We ran DFT (r2SCAN) on Zr3GeO (Cmcm) and found that its magnitude of CQ(O) is 1.63 MHz and its highest nuclear quadrupole resonance frequency of oxygen is 0.486 MHz.
When ZnRu2Nb (P4/mmm) is calculated with DFT (r2SCAN), the CIELAB lightness L* is 80, the a* coordinate in CIELAB color space is -1, the color parameter b* is -1 and the C* (CIELAB color) is 2.